Calculated properties

When the point defect Ag_Ga in GaN (gallium(III) nitride) (charge +1, spin 3/2, about C3v symmetry, nucleus: Ga with 4 N at 1.94 to 1.95 Å, 5.52 Å from the atom with the most spin, mean of 3 alike) is calculated with DD-PBE0 on HSE06 geometries (remark: the isotropic part lacks core polarization), the ⁶⁹Ga isotropic hyperfine coupling is -3.14 MHz and the ⁶⁹Ga anisotropic hyperfine parameter b (A∥ = a + 2b) is 0.15 MHz.
We ran HSE06 on a nearest-neighbor Fe_Ga–Al_Ga pair in monoclinic gallia (charge +1, spin 2, on the Ga site with 6 O at a mean 2.00 Å and the Ga site with 6 O at a mean 2.00 Å, about C1 symmetry, nucleus: Ga with 4 O at 1.82 to 1.90 Å, 3.29 Å from the atom with the most spin) (remark: the ground state is unsure; the isotropic part lacks core polarization) and found that its ⁶⁹Ga isotropic hyperfine coupling is 7.82 MHz and its ⁶⁹Ga anisotropic hyperfine parameter b (A∥ = a + 2b) is 0.83 MHz.
We ran PBEsol on HSE06 geometries on a nearest-neighbor S_As–N_As pair in GaAs (gallium(III) arsenide) (charge 0, spin 1/2, about Cs symmetry, nucleus: Ga with 1 S at 2.42 Å and 3 As at 2.44 to 2.45 Å, 4.46 Å from the atom with the most spin) (remark: this charge is never the stable one; probably depends on the cell's size; rough, as it's sensitive to the k-mesh; the isotropic part lacks core polarization) and found that its ⁶⁹Ga isotropic hyperfine coupling is 173 MHz and its ⁶⁹Ga anisotropic hyperfine parameter b (A∥ = a + 2b) is 4.33 MHz.
When a nearest-neighbor S_P–N_P pair in GaP (gallium(III) phosphide) (charge 0, spin 1/2, about Cs symmetry, nucleus: Ga with 1 N at 2.05 Å, 2 P at 2.43 to 2.44 Å and 1 S at 2.59 Å, with the most spin) is calculated with DD-PBE0 on HSE06 geometries (remark: this charge is never the stable one; the isotropic part lacks core polarization), the ⁶⁹Ga isotropic hyperfine coupling is 1980 MHz and the ⁶⁹Ga anisotropic hyperfine parameter b (A∥ = a + 2b) is 15.2 MHz.
When Ga on Al's site next to Zn on Al's site in wurtzite AlN (P63mc) (charge +1, spin 1, about Cs symmetry, nucleus: Ga with 4 N at 1.92 to 1.98 Å, part of the defect, 4.93 Å from the atom with the most spin) is calculated with DD-PBE0 on HSE06 geometries (remark: the isotropic part lacks core polarization), the ⁶⁹Ga isotropic hyperfine coupling is -41.9 MHz and the ⁶⁹Ga anisotropic hyperfine parameter b (A∥ = a + 2b) is 1.34 MHz.
When the point defect Ga_Zr in m-zirconium oxide (charge 0, spin 1/2, about C1 symmetry, nucleus: Ga with 6 O at 1.91 to 2.16 Å, part of the defect, 2.16 Å from the atom with the most spin) is calculated with r2SCAN on HSE06 geometries (remark: a lower, rearranged state exists; the isotropic part lacks core polarization; in a test radical the isotropic part was over 25% off the all-electron value), the ⁶⁹Ga isotropic hyperfine coupling is -42.6 MHz and the ⁶⁹Ga anisotropic hyperfine parameter b (A∥ = a + 2b) is -0.95 MHz.
When a nearest-neighbor Ti_Mg–Ga_Mg pair in MgO (magnesia) (charge 0, spin 1/2, about C2v symmetry, nucleus: Ga with 4 O at 2.08 to 2.24 Å, part of the defect, 2.62 Å from the atom with the most spin) is calculated with DD-PBE0 on HSE06 geometries (remark: this charge is never the stable one; the isotropic part lacks core polarization), the ⁶⁹Ga isotropic hyperfine coupling is -1725 MHz and the ⁶⁹Ga anisotropic hyperfine parameter b (A∥ = a + 2b) is 3.40 MHz.